1. tetragonal Ag2Ga2PdPt3 in #107: r²SCAN formation enthalpy -0.44 eV/atom
2. Li5Zn4 in P-3m1: SCAN+rVV10 (remark: doubtful: it includes the strain energy of another functional's geometry) formation enthalpy -0.23 eV/atom
3. monoclinic Pt2S7TeTi2 in #8: r2SCAN+D3(BJ) formation enthalpy -0.95 eV/atom
4. tetragonal AlAs2Ga2P in #119: BEEF-vdW formation enthalpy -0.41 eV/atom
5. tetragonal B3CPt8 in #123: LDA (remark: doubtful: it includes the strain energy of another functional's geometry) formation enthalpy 0.19 eV/atom
6. tetragonal AlFe2Mn4Pb in #139: r²SCAN (remark: doubtful) formation enthalpy 0.09 eV/atom
7. Mo3Rh2Cu3 in Amm2: r2SCAN-L (remark: doubtful: it includes the strain energy of another functional's geometry) formation enthalpy 0.18 eV/atom
8. tetragonal ordered Ta0.5Nb0.5Pt4 in #83: r2SCAN+SOC formation enthalpy -0.56 eV/atom